r²SCAN gives BaAg₂In₄ in Cmmm, no. 65 a formation enthalpy of -0.3 eV per atom.

r2SCAN+rVV10 predicts that KHgTlSe in F-43m has a formation enthalpy of -0.6 eV per atom.

r2SCAN+rVV10 gives C₁₅H₁₄BrNO₄ in P1, no. 1 a formation enthalpy of -0.2 eV per atom.

r²SCAN gives PdPtSn in P2₁/m, no. 11 a formation enthalpy of -0.5 eV per atom.